Calculated properties

At the r²SCAN level, an In atom (bonded to 6 O; 3.87 Å from the defect) at an O vacancy holding one H (charge -1; as H on metal; the missing O was bonded to 3 In; nearest metals In at 1.7 Å, In at 1.9 Å, In at 2.2 Å, In at 3.3 Å and In at 3.7 Å) in non-crystalline In-Zn oxide of metal composition In:Zn = 2:1 (remark: such values missed their lab check, which had only other elements; a learned potential made the glass; it may ionize in a larger cell; metals trap two of the electrons, and in HSE06 such forms are almost never as stable as charge +1) shows a C_Q(¹¹⁵In) of -306 MHz and an electric-field-gradient (EFG) asymmetry η of 0.44.
At the r²SCAN level, an In atom (bonded to 5 O; 3.55 Å from the defect) at an O vacancy (charge +2; the missing O was bonded to 4 In; nearest metals In at 2.1 Å, In at 2.2 Å, In at 2.4 Å, In at 2.6 Å and In at 3.5 Å) in amorphous In-Ga oxide (In:Ga = 3:1) (remark: such values missed their lab check, which had only other elements; a learned potential made the glass; the structure isn't a minimum in HSE06) shows a C_Q(¹¹⁵In) of 286 MHz and an electric-field-gradient (EFG) asymmetry η of 0.65.
According to HSE06 on r2SCAN geometries, an In atom (bonded to 6 O at 2.07 to 2.48 Å) in non-crystalline In–Ga–Zn oxide with [In]:[Ga]:[Zn] = 4:1:1 (non-defective cell, melt-quench realization 7) (remark: such values missed their lab check, which had only other elements; a learned potential made the glass) has a C_Q(¹¹⁵In) of -259 MHz.
At the LAK on r2SCAN geometries level, an In atom (bonded to 6 O; 2.72 Å from the defect) at an O vacancy holding two H (charge +2; as one H on metal and a hydroxyl; the missing O was bonded to 2 In and 1 Ga; nearest metals Ga at 1.9 Å, In at 2.2 Å, In at 2.2 Å, In at 3.4 Å and In at 3.7 Å) in non-crystalline In-Ga oxide of metal composition In:Ga = 2:1 (remark: such values missed their lab check, which had only other elements; a learned potential made the glass) shows a C_Q(¹¹⁵In) of 274 MHz.